Computed values

Within HISS, near-interfacial V_O defect containing 2 added H atoms, m-HfO2(001) on a-SiO2 (5.9 Å from interface 1 in m-HfO2) (remark: one site in one model; the passivant doesn't stay bonded at the defect; not checked against measurements) is found to have a binding energy (positive if bound) relative to 2 free H atoms (Fermi level at the VBM of monoclinic HfO2) of 10.70 eV.
O vacancy with 2 added H atoms near the amorphous Al2O3/amorphous SiO2 interface (0.5 Å deep in a-SiO2, measured from interface 1) was studied in HSE06 (remark: one site in one model; a lower state of another sort isn't counted; the passivant doesn't stay bonded at the defect; includes a wider rearrangement of the stack; an unsure charge correction; not checked against measurements), where its passivation energy gain relative to 2 free H atoms (positive = bound), for the Fermi level at EV in a-Al2O3 equals 9.99 eV.